- Ga2Al3Sb5 in Imm2, -1.5% biaxial strain in the (100) plane: r2SCAN lattice constant a 4.403 Å, lattice constant b 21.46 Å, lattice constant c 6.066 Å, density 4.803 g/cm³, mean distance to the nearest neighbour 2.638 Å, shortest distance from Ga to its first shell of neighbours 2.629 Å
- Al2O6PbSn in #225: PBEsol energy of formation -1.93 eV/atom
- As3LaW in #167: PET-OMat-S (machine-learned potential) (remark: without LO-TO splitting) top optical phonon 264 cm-1
- GeSb4SnTe8 in #10, under uniaxial strain of +0.75% in the [100] direction: rev-vdW-DF2 (remark: doubtful: the gap is so narrow that the bands may be crossed or inverted) calculated smallest direct gap 0.113 eV
- TiC in P63mc: PBEsol density 4.317 g/cm³, mean distance to the nearest neighbour 2.023 Å, lattice constant a 3.527 Å, lattice constant c 8.550 Å, mean distance from the Ti site to its 4 nearest neighbours 2.065 Å; vs measured: TiC (cubic fcc, Fm-3m): density 4.91 g/cm³
- LaCrGe2 in Cmcm: PBEsol volume 20.7 Å³/atom
- YCl3, sheet, +0.75% biaxial strain in its plane: LDA (VWN) mean electron mass 2.31 m_e
- K2LaNdO4 in I-4m2: PBEsol density 5.125 g/cm³, mean distance to the nearest neighbour 2.370 Å, lattice constant a 5.037 Å, lattice constant c 10.86 Å, mean distance from the K site to its 4 nearest neighbours 2.551 Å
- 3R-WS2 in R3m, -4.5% biaxial strain in the (0001) plane, other dimensions held: GW (G0W0@PBEsol) calculated band gap 1.27 eV; vs measured: unstrained WS2 (3R, R3m): optical gap 2.07 eV
- InSb3STe2Se3 in Cm: MACE-MPA-0 (machine-learned potential) (remark: doubtful: it includes the strain energy of another functional's geometry) energy of formation -0.18 eV/atom
- In4Al2AsSb5 in P3m1: SevenNet-0 (machine-learned potential) lowest optical phonon at the zone centre (negative if imaginary) 21.56 cm⁻¹
- GeO4Ti in #4: PBE calculated band gap 4.05 eV
- LiInTe2 in R3m, +2% biaxial strain in the (0001) plane, other dimensions held: PBEsol energy relative to the unstrained cell 4.952 meV/atom, mean in-plane stress, positive in tension 1.336 GPa
- NbSb2Ta in #44: PBEsol bulk modulus 143 GPa
- N3Nb2Ta in #155: PBEsol lowest optical phonon at the zone centre (negative if imaginary) 247.0 cm⁻¹
- Ge2S3Se in #156, at the lattice parameters of Pt2S3Se: rev-vdW-DF2 mean distance to the nearest neighbour 2.498 Å, mean distance from the Ge site to its 6 nearest neighbours 2.505 Å
- face-centered cubic Pt: PBE density of states within about 0.2 eV of the Fermi level 1.879 states/eV per atom, mean Fermi velocity 4.055 10⁵ m/s, shear modulus (Hill average) 54.94 GPa, Young's modulus (Hill average) 153.6 GPa, elastic constant C11 309.3 GPa, elastic constant C12 221.2 GPa; vs measured: shear modulus 64.2 GPa (pure, drawn), Young's modulus 168 GPa (fcc), C11 347 GPa (cubic, single crystal, 298 K), C12 250.7 GPa (cubic, single crystal)
- C2SiW in #156, biaxial ε∥ = -1.2%, (0001) plane: r2SCAN (remark: doubtful: it includes the strain energy of another functional's geometry) energy relative to the unstrained cell 9.412 meV/atom
- Ga7N2P5 in #160, biaxial ε∥ = +1.5%, (0001) plane: LDA volume 17.7 Å³/atom
- Hf2N4TiZr in #65, at 4 GPa: PET-MAD-S 1.6 (machine-learned potential) volume 11.1 Å³/atom
- CN2Zr3 in #139: PBEsol resistivity times mean free path, ρλ (along c) 14.70 10⁻¹⁶ Ω m²
- NiTe2Zr6 in #189, biaxial ε∥ = +1.2%, (0001) plane: RPBE density of states within about 0.2 eV of the Fermi level 0.672 states/eV per atom, energy relative to the unstrained cell 3.863 meV/atom, mean in-plane stress, positive in tension 2.273 GPa
- CuNa3O3 in #136, biaxial ε∥ = +0.75%, (110) plane: LDA (remark: doubtful) mean electron mass 2.19 m_e
- ZrGeSiO6 in P2, at 5 GPa: PBE mean electron mass 0.70 m_e